DFT results

Calculations on the manganese interstitial in alpha-arsenic triselenide with r²SCAN+rVV10 with HSE06 band edges (remark: a lower state may be missing; a charge may not be stable; a further charge may be stable) yield a q_min (lowest stable charge state) of -2 e.
With DFT-HSE06, we obtain for the silver interstitial in B3 aluminum antimonide (remark: a lower state may be missing; the guest may have taken a host atom's site; this method missed its lab check) a q_min (lowest stable charge state) of -1 e.
Calculations on tin incorporated on the sulfur sublattice in B1 lead sulfide with DFT-HSE06 (remark: a further charge may be stable; a lower state may be missing; this method missed its lab check) yield a q_min (lowest stable charge state) of -2 e.
Calculations on arsenic incorporated on the magnesium sublattice in CdMg3Te4 (#215) (ordered alloy) with r²SCAN+rVV10 with HSE06 band edges (remark: a charge may not be stable; a further charge may be stable) yield a q_min (lowest stable charge state) of -2 e.
With r²SCAN+rVV10 with HSE06 band edges, we obtain for lead incorporated on the molybdenum sublattice in 2H-molybdenum ditelluride (remark: a charge may not be stable; a further charge may be stable) a q_min (lowest stable charge state) of -2 e.
Calculations on interstitial Mg in InAl3P4 (P-43m) (an ordered alloy) with DFT-HSE06 (remark: a lower state may be missing; a further charge may be stable; the guest may have taken a host atom's site; this method missed its lab check) yield a q_min (lowest stable charge state) of 0.00 e.
Calculations on rhenium incorporated on the aluminum sublattice in AlGa3P4 (#215) (ordered alloy) with r²SCAN with HSE06 band edges yield a q_min (lowest stable charge state) of -1 e.
Calculations on the manganese interstitial in 3R-molybdenum disulfide (#160) with r²SCAN+rVV10 with HSE06 band edges (remark: a lower state may be missing; a charge may not be stable; a further charge may be stable) yield a q_min (lowest stable charge state) of -1 e.
Calculations on platinum incorporated on the gallium sublattice in AlGa7As8 (#216) (ordered compound, not a random alloy, Wyckoff site 4a, 4 × As at d_avg = 2.46 Å) with r²SCAN with HSE06 band edges (remark: a charge may not be stable; a further charge may be stable) yield a q_min (lowest stable charge state) of -2 e.
Calculations on Sn on Sb's site in Al4Sb3As (P-43m) (an ordered alloy) with DFT-HSE06 (remark: not checked against measurements) yield a q_min (lowest stable charge state) of -1 e.
Calculations on Pt on Ga's site in luzonite Ga3AlAs4 (P-43m) (an ordered alloy) with r²SCAN with HSE06 band edges yield a q_min (lowest stable charge state) of -2 e.
Calculations on arsenic incorporated on the oxygen sublattice in zinc orthostannate (Zn2SnO4) (#91) (occupying Wyckoff position 8d, a site with 3 Zn and 1 Sn contacts averaging 2.04 Å) with DFT-HSE06 (remark: a lower state may be missing; not checked against measurements) yield a q_min (lowest stable charge state) of -1 e.
Calculations on iridium incorporated on the aluminum sublattice in Al3InAs4 (#215) (ordered alloy) with DD-RSH-CAM yield a q_min (lowest stable charge state) of -2 e.
Calculations on cerium incorporated on the aluminum sublattice in magnesium aluminate spinel with DFT-HSE06 (remark: a charge may not be stable; not checked against measurements) yield a q_min (lowest stable charge state) of -1 e.
Calculations on interstitial Au in cubic Sc2O3 (Ia-3) with r²SCAN with HSE06 band edges (remark: a lower state may be missing) yield a q_min (lowest stable charge state) of -1 e.
With DD-RSH-CAM, we obtain for niobium incorporated on the antimony sublattice in stibnite antimony trisulfide (#62) (4c Wyckoff site, 5 S neighbors, mean distance 2.70 Å) (remark: a charge may not be stable; a further charge may be stable; the carriers may be the host's own) a q_min (lowest stable charge state) of -4 e.
With r²SCAN+rVV10 with HSE06 band edges, we obtain for hydrogen incorporated on the tellurium sublattice in BiSbTe3 (#10) (ordered alloy, 2n, first shell of 1 Sb plus 2 Bi averaging 3.04 Å) (remark: a charge may not be stable; a further charge may be stable; this method missed its lab check) a q_min (lowest stable charge state) of -1 e.
Calculations on lanthanum incorporated on the carbon sublattice in silicon carbodiimide nitride (Si2CN4) (#41) with DFT-HSE06 (remark: a further charge may be stable; the carriers may be the host's own; a charge may not be stable; not checked against measurements) yield a q_min (lowest stable charge state) of -2 e.
With r²SCAN with HSE06 band edges, we obtain for bismuth incorporated on the zinc sublattice in ZnMgO2 (#26) (ordered alloy) (remark: a further charge may be stable) a q_min (lowest stable charge state) of 0.00 e.
Calculations on gadolinium incorporated on the boron sublattice in Al7BN8 (#8) (ordered alloy) with r²SCAN with HSE06 band edges (remark: the carriers may be the host's own; a further charge may be stable) yield a q_min (lowest stable charge state) of 0.00 e.
With DD-RSH-CAM, we obtain for Ta on Mg's site in MgZnSe2 (P-4m2) (an ordered alloy) (remark: a charge may not be stable) a q_min (lowest stable charge state) of -1 e.
With DFT-HSE06, we obtain for the iron interstitial in ferroelectric lithium tantalate (#161) (remark: a lower state may be missing; this method missed its lab check) a q_min (lowest stable charge state) of 0.00 e.
Calculations on niobium incorporated on the lead sublattice in tetragonal perovskite lead titanate with r²SCAN with HSE06 band edges (remark: a lower state may be missing; a further charge may be stable) yield a q_min (lowest stable charge state) of 1 e.